Computed values

* BaAg2Sn3 in P6/mmm: HSE calculated bandgap energy 0.00 eV